Simulation summary

bond-breaking step N2H4* → NH2NH* + H* on fluorine-precovered iridium (111), 13.6 F nm⁻², A = 1.03 nm²
functional: RPBE//rev-vdW-DF2
remark: not checked against measurements
reaction energy (each species adsorbed separately): 1.10 eV

hydroxylated monoclinic ZrO2(-111), with 4.5 bridging OH per nm², reaction O-H* + HfCl4 → O-HfCl3* + HCl, 1.33 nm² cell
functional: optB88-vdW//r2SCAN+rVV10
remark: not checked against measurements
reaction energy (from the separated reactants to the adsorbed products): -2.22 eV
reaction energy (from the separated reactants to the separated products): -1.66 eV
desorption energy of the gaseous product: 0.56 eV

clean (0001)-oriented α-Al2O3 slab, ligand transfer O* + MoF6 → O-MoF5* + F*, which hands F to a top Al atom (originally bonded to 3 O), cell area 1.37 nm²
functional: r2SCAN+rVV10
remark: not checked against measurements; other bonds change too
reaction energy (from the separated reactants to the product): -4.38 eV

the reaction Ti(CH3CH(CH2)CH3)CpCl2* + H* → TiCpCl2* + CH3CH(CH3)CH3* on Al-terminated γ-TiAl(110)
functional: RPBE//rev-vdW-DF2
remark: this method puts whole depositions too far uphill; may include the slab's own magnetism
reaction energy (each species adsorbed separately): -1.54 eV

bare tungsten(110), reaction [C2H5S]* + HfCl4 → Cl* + [C2H5S]HfCl3* at a full inhibitor layer of diethyl sulfide (bound by Et2S → C2H5S* + C2H5*; 2.7 per nm²), supercell area of 1.48 nm²
functional: rev-vdW-DF2//r2SCAN+rVV10
remark: not checked against measurements; the separated products may be too high
reaction energy (from the separated reactants to the separated products): 1.59 eV

reaction acac* → CH3C(O)CC(CH3)O* + H* on Ru/Si-terminated CsCl-type RuSi(110), acac: acetylacetonate
functional: optB88-vdW//rev-vdW-DF2
remark: not checked against measurements
reaction energy (each species adsorbed separately): -0.17 eV

F-covered monoclinic HfO2(-111), 18.3 F atoms/nm², ligand transfer F* + SiCl4 → Cl* + SiFCl3, which hands Cl to a top Hf atom (originally bonded to 5 F and 3 O), cell area 1.31 nm²
functional: RPBE//r2SCAN+rVV10
remark: not checked against measurements; other bonds change too; the product has a lower form; the starting site has a lower form; the surface is metastable, as it has a lower form
reaction energy (from the separated reactants to the separated products): 1.12 eV
desorption energy of the gaseous product: -0.19 eV

elementary step CCCC* + * → CCC* + C* on Rh(111)
functional: r2SCAN+rVV10//rev-vdW-DF2
remark: not checked against measurements; the slab's lower magnetic state isn't used
reaction energy (each species adsorbed separately): -0.48 eV

dissociation of adsorbed cyclo[C(CH2CH3)CH2CH2CH2CHCH] into cyclo[C(CH2CH3)CH2CH2CHCHCH]* and H* on Mo(321)
functional: RPBE//rev-vdW-DF2
remark: not checked against measurements
reaction energy (each species adsorbed separately): -0.15 eV

CH3N* → CH3* + N* on Cu(111)
functional: rev-vdW-DF2
remark: not checked against measurements
reaction energy (each species adsorbed separately): 1.42 eV

loss of one H atom from adsorbed CH3CH2CH3 to the surface, forming CH3CH2CH2* and H*, on Si-terminated WSi2(112) in the tetragonal phase
functional: RPBE//rev-vdW-DF2
remark: not checked against measurements
reaction energy (each species adsorbed separately): -0.69 eV

AlH3Cl* → AlH3* + Cl* on Ru(0001)
functional: r2SCAN+rVV10//rev-vdW-DF2
remark: this method puts whole depositions too far uphill
reaction energy (each species adsorbed separately): 0.38 eV